{"formula": "C8H6ClNO", "sg": "P21/c, no. 14", "xc": "r²SCAN+rVV10", "effective mass of electrons at an angle of 19° to the crystallographic c axis [m_0]": 1.2, "electron effective mass along [010] [m_0]": 7.8, "me* at 19° from the (100) plane normal [m_0]": 9.1}
{"formula": "Ba2CoO6Ti", "sg": "C2/m, no. 12", "xc": "r²SCAN+U", "electron effective mass along [010] [m_0]": 20, "me* at 5° from the (100) plane normal [m_0]": 46}
{"formula": "C18H20Cl6N2Si2", "sg": "P-1, no. 2", "xc": "r²SCAN+rVV10", "me* at 18° from the (100) plane normal [m_0]": 2.4, "electron effective mass me* at 8° to [01−1] [m_0]": 3.4, "electron effective mass me* at 4° to [111] [m_0]": 8.4}
{"formula": "Cl9Cs3Li2Pu", "sg": "P-3m1, no. 164", "xc": "r²SCAN+rVV10", "effective mass of electrons in the (001) plane [m_0]": 48, "effective electron mass in the c direction [m_0]": 26}
{"formula": "Bi2Hf2IrRh", "sg": "Pm, no. 6", "xc": "DFT (r2SCAN)", "electron mass 10° off the ab-plane normal [m_0]": 0.067, "electron mass 10° off the a-axis [m_0]": 0.068, "electron effective mass along [010] [m_0]": 0.069}
{"formula": "Cl8KUZn2", "sg": "R-3, no. 148", "xc": "r²SCAN+U", "effective mass of electrons in the (001) plane [m_0]": 1.7, "effective electron mass in the c direction [m_0]": 13}
{"formula": "Br4LiSe", "sg": "P-1, no. 2", "xc": "r²SCAN+rVV10", "electron mass 14° off the a-axis [m_0]": 0.20, "electron effective mass at 14° from the normal to the ac plane [m_0]": 2.4, "electron mass 8° off the ab-plane normal [m_0]": 5.1}
{"formula": "PbHfGe2O7", "sg": "C2", "xc": "DFT (r2SCAN)", "effective mass of electrons at an angle of 22° to the crystallographic c axis [m_0]": 1.0, "electron effective mass along [010] [m_0]": 1.6, "electron effective mass me* at 4° to [101] [m_0]": 4.6}